When Cr_Hf in baddeleyite-type HfO2 (total spin moment of 2 μB in the 0 charge state and 3 μB in the -1 charge state) is calculated with DD-r2SCAN (remark: the host also self-traps holes; such values missed their lab check), the vertical optical emission energy, defect to valence band, charge -1 before capture is 0.56 eV and the vertical photoionisation energy for hole release from charge state 0 is 2.94 eV.